Calculated properties

compound  method  net spin moment [μ_B/atom]
mariinskite (BeCr₂O₄)  r2SCAN  0.00